| Crystal | Case | Method | Remark | Result |
|---|---|---|---|---|
| gaseous isobutane | C atom (bonded to H and 3 C), free molecule | HSE06 ΔSCF on r2SCAN+rVV10 geometries | - | core-level C 1s binding energy (from the vacuum level, calibrated to one measured line) 290.70 eV; core-level C 1s binding-energy shift (relative to C bonded to 4 H in gaseous CH4) -0.14 eV |
| amorphous HfO2 surface at a coverage of 6.7 OH per nm² | C atom (bonded to 2 H, C and I) of intact adsorbed EtI, surface concentration Γ = 0.84 nm⁻² | HSE06 ΔSCF on r2SCAN+rVV10 geometries | its lab check passed, but had no case like this; one small patch, and a learned potential made the glass | core-level C 1s binding energy (from the vacuum level of the adsorbate-free surface, calibrated to one measured line) 290.38 eV |
| amorphous SiO2 surface at a coverage of 4.1 OH per nm² | C atom (in a molecule with no bond to the surface; bonded to 3 H and Si; one of 3 alike) of intact adsorbed trimethyl(pyrrolidino)silane, surface concentration Γ = 0.69 nm⁻² | r2SCAN ΔSCF on r2SCAN+rVV10 geometries | its lab check passed, but had no case like this; one small patch, and a learned potential made the glass; the surface is metastable, as it has a lower form; at best metastable, as a reacted form is lower | core-level C 1s binding energy (from the vacuum level of the adsorbate-free surface, calibrated to one measured line) 290.05 eV |
| gaseous isopropylamine (iPrNH2) | C atom (bonded to H, N and 2 C), free molecule | RPBE ΔSCF on r2SCAN+rVV10 geometries | - | core-level C 1s binding energy (from the vacuum level, calibrated to one measured line) 291.42 eV; core-level C 1s binding-energy shift (relative to C bonded to 4 H in gaseous CH4) 0.58 eV |
| amorphous InGaZnO4 with 6.9 OH per nm² | C atom (bonded to H and 2 O) of intact adsorbed HCOOH, coverage 0.86 per nm² | r2SCAN ΔSCF on r2SCAN+rVV10 geometries | its lab check passed, but had no case like this; one small patch, and a learned potential made the glass; the surface is metastable, as it has a lower form; less sure, as electrons probably drifted into a level that the hole pulls down | core-level C 1s binding energy (from the vacuum level of the adsorbate-free surface, calibrated to one measured line) 294.05 eV |
| (2×2)-O_hcp/Ru(0001) at θ_O = 0.25 | C atom (bonded to O and 2 C) of intact adsorbed acetone, surface concentration Γ = 0.99 nm⁻² | r2SCAN ΔSCF on r2SCAN+rVV10 geometries | - | core-level C 1s binding energy (from the Fermi level, calibrated to one measured line) 285.89 eV |
| pristine p(2×2)-reconstructed Si(100) with buckled dimers | C atom (in C3H9Si; bonded to 3 H and Si; one of 3 alike) of reacted SiMe3(NHSiMe3) (split into C3H9Si (on Si) and C3H10NSi (on Si)), surface concentration Γ = 0.85 nm⁻² | HSE06 ΔSCF on r2SCAN+rVV10 geometries | its lab check passed, but had no case like this; other products may be lower | core-level C 1s binding energy (from the vacuum level of the adsorbate-free surface, calibrated to one measured line) 289.15 eV |
| SiO2 on 4H-SiC(11-20) | mean line of the regular C atoms inside the 4H-SiC in a stack | r2SCAN ΔSCF on HSE06 geometries | one small model of the interface | core-level C 1s binding energy (from the valence band maximum of 4H-SiC, calibrated to one measured line) 281.83 eV |
| bare β-Si3N4 (10-10) surface | C atom (in CH3Al; bonded to 3 H and Al) of reacted AlMe2Cl (split into CH3Al (on N), CH3 (on Si) and Cl (on Si)), surface concentration Γ = 0.76 nm⁻² | PBEsol ΔSCF on r2SCAN+rVV10 geometries | its lab check passed, but had no case like this; other products may be lower | core-level C 1s binding energy (from the vacuum level of the adsorbate-free surface, calibrated to one measured line) 289.67 eV |
| p(2×2)-O/Ir(111) (0.25 ML, fcc hollow) | C atom (in C4H10AlO; bonded to 3 H and Al) of reacted AlMe2(OiPr) (split into C4H10AlO (on Ir and O) and CH3 (on O)), surface concentration Γ = 0.98 nm⁻² | PBEsol ΔSCF on r2SCAN+rVV10 geometries | its lab check passed, but had no case like this; other products may be lower | core-level C 1s binding energy (from the Fermi level, calibrated to one measured line) 283.11 eV |
| bare CoSi2(111), ending in a Si-Co-Si trilayer | C atom (bonded to 2 H and 2 C; one of 2 alike) of intact adsorbed BuSH, coverage 0.91 per nm² | r2SCAN ΔSCF on r2SCAN+rVV10 geometries | its lab check passed, but had no case like this; the hole is probably overscreened in this small cell | core-level C 1s binding energy (from the Fermi level, calibrated to one measured line) 284.72 eV |
| clean NiAl(110) surface | C atom (bonded to N and 2 C; 3.8 Å above the adsorbate-free surface's top heavy atom) of intact adsorbed benzotriazole, surface concentration Γ = 1.08 nm⁻² | PBEsol ΔSCF on r2SCAN+rVV10 geometries | its lab check passed, but had no case like this | core-level C 1s binding energy (from the Fermi level, calibrated to one measured line) 286.41 eV |
| gaseous N,N'-dimethylacetamidine (HMe-amd) | C atom (bonded to 3 H and N; the lower in binding energy of 2 such), free molecule | PBEsol ΔSCF on r2SCAN+rVV10 geometries | - | core-level C 1s binding energy (from the vacuum level, calibrated to one measured line) 290.87 eV; core-level C 1s binding-energy shift (relative to C bonded to 4 H in gaseous CH4) 0.03 eV |
| bare Mo(110) surface | C atom (bonded to H, 2 C and Ru; one of 3 alike) of intact adsorbed (2,4-dimethylpentadienyl)(ethylcyclopentadienyl)ruthenium, surface concentration Γ = 0.89 nm⁻² | PBEsol ΔSCF on r2SCAN+rVV10 geometries | its lab check passed, but had no case like this; partly dissociated, with a bond stretched by over 18% | core-level C 1s binding energy (from the Fermi level, calibrated to one measured line) 284.34 eV |
| bare W(110) surface | C atom (bonded to H, 2 C and Hf; one of 5 alike) of intact adsorbed HfCp(NMe2)3, surface concentration Γ = 0.88 nm⁻² | RPBE ΔSCF on r2SCAN+rVV10 geometries | its lab check passed, but had no case like this; the hole is probably overscreened in this small cell; a charge-transfer final state, so the main line may lie higher | core-level C 1s binding energy (from the Fermi level, calibrated to one measured line) 285.13 eV |
| amorphous Al2O3 surface at a coverage of 7.2 OH per nm² | C atom (bonded to 3 H and Al; one of 2 alike) of intact adsorbed AlMe2Cl, surface concentration Γ = 0.90 nm⁻² | PBEsol ΔSCF on r2SCAN+rVV10 geometries | its lab check passed, but had no case like this; one small patch, and a learned potential made the glass; the surface is metastable, as it has a lower form; a bond of the surface opens | core-level C 1s binding energy (from the vacuum level of the adsorbate-free surface, calibrated to one measured line) 288.52 eV |
| clean MgO(100) surface | C atom (bonded to 3 H and O) of intact adsorbed MeOH, surface concentration Γ = 0.71 nm⁻² | r2SCAN ΔSCF on r2SCAN+rVV10 geometries | - | core-level C 1s binding energy (from the vacuum level of the adsorbate-free surface, calibrated to one measured line) 291.37 eV |
| amorphous Si2N2O with 1.7 NH2, 3.4 OH and 3.4 NH per nm² | C atom (in C2H4O; bonded to H, O and C, and to N of the surface) of reacted MeCHO (turned into C2H6NO (with NH2 from the slab, on Si)), surface concentration Γ = 0.85 nm⁻² | HSE06 ΔSCF on r2SCAN+rVV10 geometries | its lab check passed, but had no case like this; one small patch, and a learned potential made the glass; the surface is metastable, as it has a lower form; other products may be lower | core-level C 1s binding energy (from the vacuum level of the adsorbate-free surface, calibrated to one measured line) 292.61 eV |
| pristine NiSi(010) in the Pnma setting with b as the smallest lattice parameter | C atom (bonded to 3 H and C) of intact adsorbed acetic acid, surface concentration Γ = 0.89 nm⁻² | PBEsol ΔSCF on r2SCAN+rVV10 geometries | its lab check passed, but had no case like this; the thin slab distorts; the surface is metastable, as it has a lower form; at best metastable, as a reacted form is lower | core-level C 1s binding energy (from the Fermi level, calibrated to one measured line) 284.73 eV |
| bare cubic TaN(100), distorted | C atom (bonded to 3 H and C; one of 2 alike) of intact adsorbed iPrOH, coverage 0.65 per nm² | PBEsol ΔSCF on r2SCAN+rVV10 geometries | its lab check passed, but had no case like this; the thin slab distorts; the surface is metastable, as it has a lower form; the slab is probably too thin, so it may be 0.4 eV off; the hole is probably overscreened in this small cell | core-level C 1s binding energy (from the Fermi level, calibrated to one measured line) 286.11 eV |
| gaseous tris(methylcyclopentadienyl)yttrium (Y(MeCp)3) | C atom (bonded to 3 H and C; one of 3 alike), free molecule | RPBE ΔSCF on r2SCAN+rVV10 geometries | its lab check passed, but lacked some of these elements | core-level C 1s binding energy (from the vacuum level, calibrated to one measured line) 290.49 eV; core-level C 1s binding-energy shift (relative to C bonded to 4 H in gaseous CH4) -0.36 eV |
| gaseous bis(bis(trimethylsilyl)amido)germanium (Ge(hmds)2) | C atom (bonded to 3 H and Si; one of 12 alike), free molecule | RPBE ΔSCF on r2SCAN+rVV10 geometries | - | core-level C 1s binding energy (from the vacuum level, calibrated to one measured line) 289.30 eV; core-level C 1s binding-energy shift (relative to C bonded to 4 H in gaseous CH4) -1.54 eV |
| clean C54-TiSi2(001) slab | C atom (in C3H9Si; bonded to 3 H and Si; one of 2 alike) of reacted SiMe3Cl (split into C3H9Si (on Si and Ti) and Cl (on Ti)), surface concentration Γ = 0.64 nm⁻² | RPBE ΔSCF on r2SCAN+rVV10 geometries | its lab check passed, but had no case like this; the thin slab distorts; the surface is metastable, as it has a lower form; other products may be lower | core-level C 1s binding energy (from the Fermi level, calibrated to one measured line) 284.42 eV |
| gaseous tetrakis(dimethylamido)titanium (Ti(NMe2)4) | C atom (bonded to 3 H and N; one of 8 alike), free molecule | r2SCAN ΔSCF on r2SCAN+rVV10 geometries | - | core-level C 1s binding energy (from the vacuum level, calibrated to one measured line) 290.77 eV; core-level C 1s binding-energy shift (relative to C bonded to 4 H in gaseous CH4) -0.07 eV; initial-state part of the C 1s shift (relative to C bonded to 4 H in gaseous CH4) 0.88 eV; final-state (screening) part of the C 1s shift (relative to C bonded to 4 H in gaseous CH4) -0.95 eV |
| bare Cu(111) surface | C atom (bonded to 2 H, C and S) of intact adsorbed EtSH, surface concentration Γ = 1.14 nm⁻² | r2SCAN ΔSCF on r2SCAN+rVV10 geometries | its lab check passed, but had no case like this | core-level C 1s binding energy (from the Fermi level, calibrated to one measured line) 285.44 eV |
| clean RuAl(110) surface | C atom (in C10H9Ru; bonded to H, 2 C and Ru; one of 6 alike) of reacted RuCp2 (split into C10H9Ru (on Al and Ru) and H (on Ru)), surface concentration Γ = 1.00 nm⁻² | r2SCAN ΔSCF on r2SCAN+rVV10 geometries | its lab check passed, but had no case like this; other products may be lower | core-level C 1s binding energy (from the Fermi level, calibrated to one measured line) 284.63 eV |
| bare Co(0001) surface | C atom (in C7H10Pt; bonded to H and 2 C; one of 2 alike) of reacted Pt(MeCp)Me3 (split into C7H10Pt (on Co) and 2 × CH3 (on Co)), surface concentration Γ = 1.19 nm⁻² | RPBE ΔSCF on r2SCAN+rVV10 geometries | its lab check passed, but had no case like this; other products may be lower | core-level C 1s binding energy (from the Fermi level, calibrated to one measured line) 283.70 eV |
| H-terminated Si0.5Ge0.5(100)-(2×1) (one H per dimer atom) | C atom (in C7H7O; bonded to 2 H, O and C) of reacted benzaldehyde (turned into C7H7O (with H from the slab, on Si)), surface concentration Γ = 0.82 nm⁻² | HSE06 ΔSCF on r2SCAN+rVV10 geometries | its lab check passed, but had no case like this; one random arrangement of the alloy; other products may be lower | core-level C 1s binding energy (from the vacuum level of the adsorbate-free surface, calibrated to one measured line) 291.15 eV |
| bare Rh(111) surface | C atom (in C6H14NSi; bonded to H, N and 2 C; one of 2 alike) of reacted SiH3(NiPr2) (split into C6H14NSi (on Rh) and 3 × H (on Rh)), surface concentration Γ = 1.01 nm⁻² | r2SCAN ΔSCF on r2SCAN+rVV10 geometries | its lab check passed, but had no case like this; other products may be lower; the hole is probably overscreened in this small cell; a charge-transfer final state, so the main line may lie higher | core-level C 1s binding energy (from the Fermi level, calibrated to one measured line) 285.85 eV |